Simulation summary

r²SCAN gives Na in an interstitial position in diamond cubic Si (charge +1, Td symmetry, local vibrational mode: the only one, mostly of atoms other than the defect's Na, 3-fold degenerate) (remark: may depend on the cell's size and k-points) a mode kinetic energy fraction on the defect Na of 0.05, a normalised kinetic energy distribution (KED) weight of the Si atom contributing 3rd most to the mode out of 4 nearby of 0.04 and a fraction of the mode's kinetic energy on a nearby Si atom (4th largest contribution among 4 such atoms) of 0.04. r²SCAN predicts that a N-on-O substitution adjacent to a N-on-O substitution in beta-Ga2O3 (space group C2/m, no. 12) (charge +2, at a 3-fold site of O, Ci symmetry, local vibrational mode: the only one, mainly a stretch of N-N) has a mode kinetic energy fraction on one of the two defect N atoms of 0.50 and a fraction of the mode's kinetic energy on the other of the two defect N atoms of 0.50. r²SCAN gives a Si-on-Ge substitution adjacent to the O vacancy in argutite (GeO2) (charge 0, C2v symmetry, local vibrational mode: the highest of 2, mainly a stretch of O-Si) a fractional contribution to the kinetic energy of the mode from one oxygen atom located 1.67 Å from the defect silicon of 0.66, a mode KE fraction on one nearby O of 0.12 and a mode kinetic energy fraction on the defect Si of 0.11. r²SCAN predicts that a N-on-C substitution adjacent to N in an interstitial position in 4H-SiC (4H polytype, charge +1, Cs symmetry, local vibrational mode: the 3rd highest of 5, mostly of atoms other than the defect's N and N) has a mode KE fraction on one C (1.39 Å from defect N) of 0.77, a mode kinetic energy fraction on the larger contributor of 2 nearby Si atoms of 0.10 and a fraction of the mode's kinetic energy on a nearby Si atom (smaller contribution of 2 such atoms) of 0.10. r²SCAN predicts that a Si-on-Zr substitution adjacent to a Ta-on-Zr substitution in monoclinic ZrO2 (space group P2_1/c, no. 14) (charge +1, C1 symmetry, local vibrational mode: the 2nd highest of 2, mainly a stretch of O-Si) has a fractional contribution to the kinetic energy of the mode from one oxygen atom located 1.65 Å from the defect silicon of 0.62, a mode kinetic energy fraction on the defect Si of 0.26 and a fractional contribution to the kinetic energy of the mode from one oxygen atom located 1.71 Å from the defect silicon of 0.04. r²SCAN predicts that As on the Ga site adjacent to a N-on-As substitution in zinc-blende GaAs (charge 0, C3v symmetry, local vibrational mode: the highest of 2, 2-fold degenerate) has a mode kinetic energy fraction on the defect N of 0.92, a squared amplitude of the normalized mass-weighted eigenvector on a Ga atom 1.92 Å from the defect N, largest of 3 such values of 0.03, a fraction of the mode's kinetic energy on a Ga atom 1.92 Å from the defect's N atom (2nd largest fraction among 3 such atoms) of 0.03 and a mode KE fraction on one Ga at 1.92 Å from defect N (3rd highest of 3 values) of 0.03. r²SCAN predicts that a Fe-on-Ga substitution adjacent to a Li-on-Ga substitution in α-GaN (charge -2, Cs symmetry, local vibrational mode: the 7th highest of 9, in a phonon gap) has a mode kinetic energy fraction on the defect Li of 0.32, a fractional contribution to the mode's kinetic energy from the larger contributor of 2 nitrogen atoms 2.02 Å from the defect's lithium of 0.20, a fractional contribution to the mode's kinetic energy from the smaller contributor of 2 nitrogen atoms 2.02 Å from the defect's lithium of 0.13, a mode KE fraction on one nearby Ga of 0.07 and a vibration angle of the defect's Li atom with respect to the c-axis of 78 degrees. r²SCAN predicts that S on Ge's site next to S on Ge's site in diamond-cubic Ge (space group Fd-3m) (at the measured lattice, charge +2, D3d symmetry, local vibrational mode: the highest of 2, shared by the defect's S and S, 2-fold degenerate) has a mode kinetic energy fraction on one of the two defect S atoms of 0.32, a fraction of the mode's kinetic energy on the other of the two defect S atoms of 0.27, a squared amplitude of the normalized mass-weighted eigenvector on a Ge atom 2.38 Å from the defect S, largest of 6 such values of 0.04, a fraction of the mode's kinetic energy on a Ge atom 2.38 Å from the defect's S atom (2nd largest fraction among 6 such atoms) of 0.04, a mode KE fraction on one Ge at 2.38 Å from defect S (3rd highest of 6 values) of 0.04 and a 4th highest kinetic energy distribution (KED) fraction among the 6 germanium atoms 2.38 Å from the defect's sulfur of 0.04. r²SCAN predicts that N on S's site next to Ta on W's site in 2H-WS2 (space group P63/mmc) (2H polytype, at the measured lattice, charge 0, Cs symmetry, local vibrational mode: the 2nd highest of 4, mainly a stretch of Ta-N) has a mode kinetic energy fraction on the defect N of 0.94, a mode KE fraction on one Ta (2.03 Å from defect N) of 0.03 and a vibration angle of the defect's N atom with respect to the c-axis of 55 degrees. r²SCAN predicts that a Cl-on-Se substitution adjacent to H in an interstitial position in 2H-WSe2 (2H polytype, at the measured lattice, charge 0, Cs symmetry, local vibrational mode: the 2nd highest of 3, a bend or wag of H across its bonds to W and Cl) has a mode kinetic energy fraction on the defect H of 0.98 and a vibration angle of the defect's H atom with respect to the c-axis of 45 degrees. r²SCAN predicts that a P self-interstitial in zinc-blende InP (charge +1, Cs symmetry, local vibrational mode: the 4th highest of 7 found about its light atoms, mostly of atoms other than the defect's P, in a phonon gap) has a fractional contribution to the mode's kinetic energy from one P neighbor 2.23 Å from the defect P (top contributor of 2 such neighbors) of 0.28, an E_kin(atom)/E_kin(mode) for P at 2.23 Å from the defect P (smaller ratio of 2 such atoms) of 0.24, a mode kinetic energy fraction on the larger contributor of 2 nearby P atoms of 0.13 and a fraction of the mode's kinetic energy on a nearby P atom (smaller contribution of 2 such atoms) of 0.10. r²SCAN predicts that a Ta-on-Hf substitution adjacent to H in an interstitial position in o-HfO2 (space group Pca2_1, no. 29) (charge 0, C1 symmetry, local vibrational mode: the highest of 3, mainly a stretch of Ta-H) has a mode kinetic energy fraction on the defect H of 0.99. r²SCAN gives a Ge-on-Al substitution adjacent to a Si-on-Al substitution in corundum (Al2O3) (charge -2, C3 symmetry, local vibrational mode: the highest of 2, 2-fold degenerate) a mode kinetic energy fraction on the defect Si of 0.36, a highest single-atom kinetic energy fraction of the mode among 3 O neighbors at 1.63 Å from the defect Si atom of 0.18, a kinetic energy distribution (KED) fraction for the 2nd most contributing of 3 O atoms located 1.63 Å from the defect Si of 0.18 and a kinetic energy distribution (KED) fraction for the 3rd most contributing of 3 O atoms located 1.63 Å from the defect Si of 0.18. r²SCAN predicts that H in an interstitial position adjacent to a N self-interstitial in wurtzite AlN (space group P6_3mc, no. 186) (charge +1, C1 symmetry, local vibrational mode: the 4th highest of 4, a bend or wag of H across its bond to N) has a mode kinetic energy fraction on the defect H of 0.92, a mode kinetic energy fraction on the defect N of 0.04 and a vibration angle of the defect's H atom with respect to the c-axis of 40 degrees. r²SCAN gives an Y-on-La substitution adjacent to H in an interstitial position in hexagonal La2O3 (space group P-3m1, no. 164) (charge +1, C1 symmetry, local vibrational mode: the highest of 3, mainly a stretch of O-H) a mode kinetic energy fraction on the defect H of 0.94, a fractional contribution to the kinetic energy of the mode from one oxygen atom located 0.98 Å from the defect hydrogen of 0.06 and a vibration angle of the defect's H atom with respect to the c-axis of 36 degrees. r²SCAN predicts that a B-on-Ge substitution adjacent to O in an interstitial position in zinc-blende Si0.5Ge0.5 (space group F-43m, no. 216) (an ordered alloy, charge -1, Cs symmetry, local vibrational mode: the 6th highest of 11, mostly of atoms other than the defect's O and B) has a mode KE fraction on one Si (1.59 Å from defect O) of 0.49, a mode kinetic energy fraction on the larger contributor of 2 nearby Ge atoms of 0.07, a mode kinetic energy fraction on the larger contributor of 2 nearby Si atoms of 0.07, a fraction of the mode's kinetic energy on a nearby Ge atom (smaller contribution of 2 such atoms) of 0.04 and a fraction of the mode's kinetic energy on a nearby Si atom (smaller contribution of 2 such atoms) of 0.02. r²SCAN gives N on the B site adjacent to the B vacancy in hexagonal BN (at the measured lattice, charge 0, Cs symmetry, local vibrational mode: the only one, mainly a stretch of N-N) (remark: may lie within the host's longitudinal optical band) a mode kinetic energy fraction on the defect N of 0.41, a squared amplitude of the normalized mass-weighted eigenvector on one N atom at a distance of 1.24 Å from the defect N of 0.30, a squared amplitude of the normalized mass-weighted eigenvector on one N atom at a distance of 1.40 Å from the defect N of 0.04 and a vibration angle of the defect's N atom with respect to the c-axis of 90 degrees. r²SCAN predicts that Si on Hf's site next to Si on Hf's site in HfSiO4 (space group I41/amd) (charge +3, C1 symmetry, local vibrational mode: the 2nd highest of 4 found about its light atoms, in a phonon gap) (remark: further local modes may be missing) has a fractional contribution to the mode's kinetic energy from the smaller contributor of 2 oxygen atoms 1.60 Å from the defect's silicon of 0.02. r²SCAN gives Na on Cd's site next to interstitial H in zinc-blende CdTe (space group F-43m) (charge 0, C3v symmetry, local vibrational mode: the 4th highest of 4, mostly of atoms other than the defect's H and Na, 2-fold degenerate) (remark: may lie within the host's longitudinal optical band) a mode kinetic energy fraction on the defect Na of 0.07, a fraction of the mode's kinetic energy on a nearby Te atom (largest contribution among 3 such atoms) of 0.06, a fraction of the mode's kinetic energy on a nearby Te atom (2nd largest contribution among 3 such atoms) of 0.05 and a normalised kinetic energy distribution (KED) weight of the Te atom contributing 3rd most to the mode out of 3 nearby of 0.05. r²SCAN predicts that Al on Zn's site next to a vacancy of Zn in wurtzite ZnO (space group P63mc) (charge -1, C1 symmetry, local vibrational mode: the highest of 7 found about its light atoms, mainly a stretch of O-Al) (remark: the defect has a further local mode, which wasn't calculated) has a fractional contribution to the kinetic energy of the mode from one oxygen atom located 1.73 Å from the defect aluminum of 0.63, a mode kinetic energy fraction on the defect Al of 0.34 and a vibration angle of the defect's Al atom with respect to the c-axis of 67 degrees. r²SCAN predicts that an O self-interstitial adjacent to an O self-interstitial in bixbyite In2O3 (space group Ia-3, no. 206) (charge -2, C1 symmetry, local vibrational mode: the 4th highest of 5, mostly of atoms other than the defect's O and O) has a squared amplitude of the normalized mass-weighted eigenvector on one O atom at a distance of 2.54 Å from the defect O of 0.27, a fraction of the mode's kinetic energy on an O atom 2.55 Å from the defect O (larger fraction of 2 such atoms) of 0.27, a fractional contribution to the mode kinetic energy from the lesser contributor of 2 oxygen atoms 2.55 Å from the defect's oxygen of 0.15, a mode KE fraction on one nearby O of 0.05 and an E_kin(atom)/E_kin(mode) for the defect O nearest to In of 0.03. r²SCAN predicts that a Be-on-Ga substitution adjacent to a Te-on-As substitution in CuAu-I ordered In0.5Ga0.5As (space group P-4m2, no. 115) (In and Ga in alternate (001) planes (the real alloy is mostly random), charge 0, Cs symmetry, local vibrational mode: the highest of 3, mainly a stretch of As-Be) has a mode kinetic energy fraction on the defect Be of 0.93, a fractional contribution to the kinetic energy of the mode from one arsenic atom located 2.28 Å from the defect beryllium of 0.04 and a vibration angle of the defect's Be atom with respect to the c-axis of 39 degrees. r²SCAN predicts that a single vacancy adjacent to H in an interstitial position in cubic diamond (C) (charge -2, Cs symmetry, local vibrational mode: the 2nd highest of 2, a bend or wag of H across its bond to C) (remark: may depend on the cell's size and k-points) has a mode kinetic energy fraction on the defect H of 0.76, a mode KE fraction on one C (1.10 Å from defect H) of 0.10 and an angle between ⟨110⟩ and the displacement of the defect H atom of 0 degrees. r²SCAN predicts that a Si-on-Sb substitution in zinc-blende GaSb (space group F-43m, no. 216) (charge -1, Td symmetry, local vibrational mode: the only one, 3-fold degenerate) has a mode kinetic energy fraction on the defect Si of 0.80, a squared amplitude of the normalized mass-weighted eigenvector on a Ga atom 2.43 Å from the defect Si, largest of 4 such values of 0.05, a fraction of the mode's kinetic energy on a Ga atom 2.43 Å from the defect's Si atom (2nd largest fraction among 4 such atoms) of 0.05, a mode KE fraction on one Ga at 2.43 Å from defect Si (3rd highest of 4 values) of 0.05 and a 4th highest kinetic energy distribution (KED) fraction among the 4 gallium atoms 2.43 Å from the defect's silicon of 0.05. r²SCAN gives N on S's site in 2H-MoS2 (space group P63/mmc) (2H polytype, at the measured lattice, charge -1, C3v symmetry, local vibrational mode: the 3rd highest of 3, mostly of atoms other than the defect's N, in a phonon gap) a squared amplitude of the normalized mass-weighted eigenvector on a Mo atom 2.02 Å from the defect N, largest of 3 such values of 0.21, a fraction of the mode's kinetic energy on a Mo atom 2.02 Å from the defect's N atom (2nd largest fraction among 3 such atoms) of 0.21 and a mode KE fraction on one Mo at 2.02 Å from defect N (3rd highest of 3 values) of 0.21. r²SCAN predicts that interstitial H in cubic BAs (space group F-43m) (charge 0, C3v symmetry, local vibrational mode: the 3rd highest of 4, mostly of atoms other than the defect's H, in a phonon gap) (remark: less sure, as it changed much with one k-point) has a mode KE fraction on one B (1.21 Å from defect H) of 0.55, a mode kinetic energy fraction on the defect H of 0.03, a fraction of the mode's kinetic energy on a nearby B atom (largest contribution among 3 such atoms) of 0.02, a fractional contribution to the kinetic energy of the mode from one arsenic atom located 1.73 Å from the defect hydrogen of 0.02, a fraction of the mode's kinetic energy on a nearby B atom (2nd largest contribution among 3 such atoms) of 0.02 and a normalised kinetic energy distribution (KED) weight of the B atom contributing 3rd most to the mode out of 3 nearby of 0.02. r²SCAN predicts that a N-on-O substitution adjacent to a P-on-Si substitution in ZrSiO4 (space group I4_1/amd, no. 141) (charge -2, Cs symmetry, local vibrational mode: the 3rd highest of 3, in a phonon gap) has a fractional contribution to the kinetic energy of the mode from one oxygen atom located 2.56 Å from the defect nitrogen of 0.45, a mode kinetic energy fraction on the defect N of 0.31, a mode kinetic energy fraction on the defect P of 0.04 and a vibration angle of the defect's N atom with respect to the c-axis of 88 degrees. r²SCAN gives a N-on-O substitution adjacent to H in an interstitial position in rutile SnO2 (space group P4_2/mnm, no. 136) (charge 0, Cs symmetry, local vibrational mode: the 2nd highest of 4, a bend or wag of H across its bond to N) a mode kinetic energy fraction on the defect H of 0.95, a mode kinetic energy fraction on the defect N of 0.04 and a vibration angle of the defect's H atom with respect to the c-axis of 90 degrees. r²SCAN gives In on Sn's site next to N on O's site in alpha-SnO (space group P4/nmm) (charge 0, Cs symmetry, local vibrational mode: the 2nd highest of 2) a mode kinetic energy fraction on the defect N of 0.69, a fraction of the mode's kinetic energy on a nearby O atom (largest contribution among 3 such atoms) of 0.07, a fraction of the mode's kinetic energy on a nearby O atom (2nd largest contribution among 3 such atoms) of 0.05, a normalised kinetic energy distribution (KED) weight of the O atom contributing 3rd most to the mode out of 3 nearby of 0.03 and a vibration angle of the defect's N atom with respect to the c-axis of 77 degrees. r²SCAN gives a Si-on-Ga substitution adjacent to the Ga vacancy in zinc-blende GaP (charge 0, Cs symmetry, local vibrational mode: the highest of 4, mainly a stretch of P-Si) (remark: the ground state's spin is unsure) a mode kinetic energy fraction on the defect Si of 0.58, a mode KE fraction on one P (2.24 Å from defect Si) of 0.31, a mode KE fraction on one P (2.30 Å from defect Si) of 0.06 and an angle between ⟨111⟩ and the displacement of the defect Si atom of 16 degrees.